Calculated properties

## an antiparallel bilayer of CdI2-type ZnBr2 on GaSe in AbbA CbA stacking, sites lettered from the bottom, anions in capitals, strained to a common lattice
rev-vdW-DF2 results
remark: not checked against measurements; sensitive to the choice of valence shells
ΔE_stack w.r.t. AbbA BaC: -1.78 meV per unit cell
van der Waals gap (distance between facing atomic planes): 3.226 Å

## CdCl2 on GaSe (antiparallel heterobilayer, AbbA CbA stacking), sites labeled bottom to top, uppercase for anions and lowercase for cations, strained to the same lattice parameter
optB86b-vdW results
remark: not checked against measurements; sensitive to the choice of valence shells
ΔE_stack w.r.t. AbbA BaC: -1.32 meV per unit cell
van der Waals gap (distance between facing atomic planes): 3.094 Å